Computed values

r2SCAN run on SrPt3As in P4mm finished: G-modulus = 45 GPa, Young's modulus E = 120 GPa
r2SCANh run on orthorhombic mercuric oxide finished: magnetization M = 0.00 μB per atom
r2SCAN, harmonic run on Ti6RhGa5 in Immm finished: upper limit of the r2SCAN phonon spectrum = 303 cm^-1, lowest cell-doubling phonon frequency (r2SCAN, negative if imaginary) = 65 cm^-1, top-to-bottom frequency ratio of the lowest-lying gap in the r2SCAN phonon spectrum (set to 1 in the absence of a gap) = 1.00
r2SCAN+U run on Mn2V3O8 in Pca21 finished: formation energy per atom = -2.34 eV atom⁻¹
r2SCAN run on Ba3SrMg2Si4O14 in Cm finished: G-modulus = 45 GPa, Young's modulus E = 115 GPa
r2SCAN run on Nb4NiSi in P4/mcc, (221) surface plane, without spin polarization finished: vacuum work function = 4.10 eV
isotropic Eliashberg theory in r2SCAN run on YNi4In6 in I-42m finished: superconducting critical temperature Tc (isotropic Migdal–Eliashberg, r2SCAN, with any spin–orbit coupling correction) = 0.0 K
r2SCAN run on TlTaTeO6 in P312, (0001) surface plane finished: surface energy per unit area = 0.16 J m-2
r2SCAN's bands fitted to HSE06's (with spin-orbit coupling) run on KCuTe in P63/mmc finished: Eg of the adopted band structure in HSE06 with spin-orbit interaction = 1.44 eV
HSE06 run on La2MgPtO6 in P21/c finished: magnetization M = 0.00 μB per atom
r2SCAN run on cubic boron antimonide finished: G-modulus = 92 GPa, Young's modulus E = 213 GPa
r2SCAN run on SrAlGe in P-6m2 finished: formation energy per atom = -0.56 eV atom⁻¹